First-principles data

| compound | symmetry | system | method | E_vac − EF [eV] | lab value |
|---|---|---|---|---|---|
| L12 LaPd3 | Pm-3m | (100) slab, terminated by 2 Pd over LaPd | DFT-r2SCAN | 4.9 | - |
| Ba3Ga4Si2 | C2/m | (100) slab, terminated by Ba over Ga and Si | DFT-r2SCAN | 2.1 | - |
| Y3RhSi3 | C2/m | (010) slab, terminated by Y3RhSi3 over Y3RhSi3 | DFT-r2SCAN | 3.8 | - |
| Pr4Bi3 | I-43d | (100) slab, terminated by a half-occupied layer of Pr over Bi | r²SCAN+rVV10 | 3.0 | - |
| NiPd2 | I4/mmm | (101) slab, terminated by Pd over Pd | DFT-r2SCAN | 4.7 | - |
| C40 CrSi2 | P6222 | (10-11) surface, ending in Si over CrSi | DFT-r2SCAN | 4.8 | CrSi2 (P6222): work function 3.7 eV |
| Sr2Ir | Fm-3m | (331) surface, ending in Sr over Ir | DFT-r2SCAN | 2.6 | - |
| SrAuZn3 | I4mm | (001) slab, terminated by a half-occupied layer of Zn over 2 Zn | DFT-r2SCAN | 4.0 | - |
| MgPd4Cu3 | P4/mmm | (101) slab, terminated by a half-occupied layer of Pd over 2 Cu, 2 Pd and MgCu | DFT-r2SCAN | 4.7 | - |
| CaLaPdAu | Amm2 | (011) surface, ending in half a plane of Ca over La | DFT-r2SCAN | 2.8 | - |
| L21 Co2FeGa | - | (100) slab, terminated by 2 Co over FeGa | DFT-r2SCAN | 4.2 | - |
| Ni2RhTe6 | P-31m | (2-1-12) slab, terminated by 3 Te over Ni2Rh | r²SCAN+rVV10 | 5.1 | - |